bulk cubic (Fm-3m) ZrO2 was studied in r²SCAN on r²SCAN+rVV10 geometries (remark: not checked against measurements), where its energy relative to the bulk monoclinic (P21/c) phase equals 167.6 meV per cation.
Within LDA on r²SCAN+rVV10 geometries, bulk cubic P-43m HfO2 (remark: not checked against measurements) is found to have an energy relative to the bulk monoclinic (P21/c) phase of 127.7 meV per cation.